Crystal; Case; Method; Remark; Result
an O vacancy with added Cl near the interface of amorphous SiO2 on amorphous InGaZnO4 (model 2); 0.5 Å into the amorphous InGaZnO4 from interface 1; HISS; "one site in one model; includes a wider rearrangement of the stack; a lower structure may be missing; not checked against measurements"; "Cl binding energy with EF at the valence band edge of a-InGaZnO4 (free-atom reference, positive = bound) 0.61 eV; Eb(Cl) at EF = midgap of a-InGaZnO4 (vs. free Cl atom, Eb > 0 means bound) 2.38 eV"
an O vacancy with added Cl near the interface of amorphous HfO2 on amorphous In2O3; 5.4 Å into the amorphous HfO2 from interface 1; HISS; "one site in one model; a nearby site is lower; a lower state of another sort isn't counted; a lower structure may be missing; not checked against measurements"; "Cl binding energy with EF at the valence band edge of a-In2O3 (free-atom reference, positive = bound) 0.75 eV; Eb(Cl) at EF = midgap of a-In2O3 (vs. free Cl atom, Eb > 0 means bound) 2.23 eV; chlorine binding energy (positive when bound, relative to the free atom) for EF at the bottom of the conduction band of amorphous In2O3 3.71 eV"